{"formula": "tetragonal Yb2AlSi2", "sg": "No. 127", "xc": "DFT (r2SCAN)", "stiffness coefficient c11 [GPa]": 136, "stiffness coefficient c12 [GPa]": 46.3, "stiffness coefficient c13 [GPa]": 44.0, "stiffness coefficient c33 [GPa]": 144, "stiffness coefficient c44 [GPa]": 81.2, "stiffness coefficient c66 [GPa]": 73.1}
{"formula": "NaAcOBr2", "sg": "P4/nmm", "xc": "hybrid DFT (HSE06)", "calculated smallest direct gap [eV]": 5.52, "calculated fundamental gap including spin–orbit effects [eV]": 5.34, "calculated min. direct gap (incl. SOC) [eV]": 5.34}
{"formula": "monoclinic La2Ir2Cu", "sg": "No. 15", "xc": "DFT (r2SCAN)", "La 5d electron count per atom (filled states)": 2.2, "occupied La 5d band center relative to the Fermi level [eV]": -2.76, "La 4f electron count per atom (filled states)": 0.2, "occupied La 4f band center relative to the Fermi level [eV]": -2.13, "Ir 5d electron count per atom (filled states)": 8.0, "occupied Ir 5d band center relative to the Fermi level [eV]": -2.58}
{"formula": "tetragonal Pd2AuZn5", "sg": "No. 139", "xc": "DFT (r2SCAN)", "mean imaginary part of the interband dielectric function from 800 to 2500 nm": 50}